compound; symmetry; functional; mean electron mass [m_e]
ordered Mg₀.₃₇₅Zn₀.₆₂₅S₀.₇₅Se₀.₂₅; P3m1; r2SCAN; 0.22